{"formula": "CdCu2", "sg": "I4/mmm", "xc": "vdW-DF-C09", "DOS near E_F (about ±0.2 eV) [states/eV per atom]": 0.278}